Calculated properties

According to r²SCAN, RuPdSi<sub>2</sub> (space group P2<sub>1</sub>, #4) has an average distance from the Ru site to its 13 nearest neighbors of 2.712 Å.